When trigonal HfNbC2 in P-3m1, no. 164 is calculated with PBEsol, the wavenumber of the lowest-lying optical phonon at the Brillouin zone centre (negative if imaginary) is 50.77 1/cm, the phonon contribution to the basal-plane electrical resistivity at room temperature is 68.37 uOhm cm, the c-axis electron-phonon resistivity at room temperature is 72.09 uOhm cm, the electron-phonon coupling parameter is 1.400 and the electronic mean free path at room temperature is 2.197 nm. We ran r2SCAN on Ti2VC3 in I4/mmm and found that its density of states within about 0.2 eV of the Fermi energy is 0.334 states/eV per atom.